DFT results

Within HISS, a (001) thin film of CoRh2Te4 (~12 Å thick, indexed on the ordered crystal's axes, outermost Te replaced by Se) (remark: doubtful: this k-mesh is coarse for a metal) is found to have an E_vac − E_F of 5.25 eV. As substituting for Mg in AlB2-type magnesium diboride (P6/mmm) (1 out of 18) was studied in PET-OMAD-S (machine-learned potential), where its substitution energy E_sub equals 2.08 eV. InGa3Al3Sb7 (R3m) was studied in DFT-PBEsol, where its calculated ε(lowest unoccupied) − ε(highest occupied) equals 0.044 eV. Within r2SCAN+rVV10, the (10-10) surface of Fe3Al2Si (P63/mmc) (4.1 Å film) is found to have a net magnetic moment μ of 1.25 μ_B/atom. A neutral H vacancy defect (5-fold site) in gadolinium trihydride (P-3c1) (24-site supercell) was studied in DFT-PBEsol, where its average outward displacement of the defect's nearest neighbors equals -0.066 angstrom and its largest atomic shift in the host crystal equals 0.368 angstrom. A neutral Ir vacancy defect in Fe7Ir (I4/mmm) (32-atom simulation cell, Ir-rich chemical potentials) was studied in DFT (r2SCAN), where its defect formation enthalpy ΔH_f equals 2.99 eV. Within mBEEF, a neutral Ag interstitial in AgCa2O6Te (P1) (30-site supercell) is found to have an electronic DOS in a window of about ±0.4 eV centered on the Fermi energy of 0.211 states/eV per atom. Within MS-PBEl, cesium magnesium bromide (10-10) (P63/mmc) (film 13.1 angstroms in thickness) is found to have a calculated electronic band gap of 4.87 eV. Within CAM-B3LYP, BiSb3Te3S3 (Pm) is found to have a calculated electronic band gap of 3.03 eV. Ge2NiRuTi2 (Pmn21) was studied in DFT-PBEsol, where its bulk modulus equals 179 GPa. Within r2SCAN+SOC, C substituting for N (site 1 of 5) in Al5AsInN5 (P3m1) (1 out of 15) is found to have an electronic DOS in a window of about ±0.4 eV centered on the Fermi energy of 0.059 states/eV per atom. CoPTe (010) (Pca21) (film 17.4 angstroms in thickness) was studied in DFT-PBEsol (remark: doubtful: the k-points may have missed a band edge, or a crossing of bands), where its ionization potential equals 4.86 eV.